tetragonal Sr3Mg4 (No. 139); DFT (r2SCAN); ε2^inter(0.5 eV) 51; ε2^inter(0.75 eV) 35; ε2^inter(1 eV) 34; ε2^inter(1.25 eV) 19; ε2^inter(1.5 eV) 15; ε2^inter(2 eV) 10
TiNb3Mo4 (Pmmm); DFT (r2SCAN); ε2^inter(0.5 eV) 106; ε2^inter(0.75 eV) 49; ε2^inter(1 eV) 37; ε2^inter(1.25 eV) 28; ε2^inter(1.5 eV) 22; ε2^inter(2 eV) 20
tetragonal V2MoAu (No. 129); DFT (r2SCAN); ε2^inter(0.5 eV) 80; ε2^inter(0.75 eV) 67; ε2^inter(1 eV) 60; ε2^inter(1.25 eV) 55; ε2^inter(1.5 eV) 47; ε2^inter(2 eV) 35
orthorhombic BiNiTe (No. 31); DFT (r2SCAN); ε2^inter(0.5 eV) 55; ε2^inter(0.75 eV) 29; ε2^inter(1 eV) 26; ε2^inter(1.25 eV) 29; ε2^inter(1.5 eV) 36; ε2^inter(2 eV) 26